First-principles data

formula	theory	remark	result
CHCCHCHCO* dissociation into CCHCHCO* and CH* on Mo(110)	harmonic transition-state theory on r²SCAN+rVV10//rev-vdW-DF2	the same calculation in rev-vdW-DF2 missed its lab check on barriers	log10 k_fwd (s⁻¹) at 200 °C 5.3; log10 k_fwd (s⁻¹) at 300 °C 6.7; log10 k_fwd (s⁻¹) at 400 °C 7.7; log10 of the reverse rate constant in s⁻¹ at 300 °C, per site at unit coverages 3.6
CH3C(CH2)CH3(ads) → CH3C(CH2)CH2(ads) + H(ads) on the Ru(10-15) surface	harmonic transition-state theory on optB88-vdW//rev-vdW-DF2	the same calculation in rev-vdW-DF2 missed its lab check on barriers	log10 k_fwd (s⁻¹) at 200 °C 11.6; log10 k_fwd (s⁻¹) at 300 °C 11.8; log10 k_fwd (s⁻¹) at 400 °C 12.0; log10 of the reverse rate constant in s⁻¹ at 300 °C, per site at unit coverages 6.4; log₁₀ of the surface reaction probability per collision from the gas phase at 300 °C 0.0